OH-terminated amorphous SiO₂ (4.1 OH nm⁻²), bis(2,4-dimethylpentadienyl)ruthenium adsorbed on a full inhibitor layer of (dimethylamino)trimethylsilane (bound by SiMe3(NMe2) + H* → SiC3H9* + C2H7N; 2.8 per nm²), less one molecule per cell,, 1.45 nm² supercell by HSE06-D3(BJ)//r2SCAN+rVV10 (remark: not checked against measurements; one patch of a glass that a learned potential made; the slab has a lower form) → molecular adsorption energy (negative if bound) -0.82 eV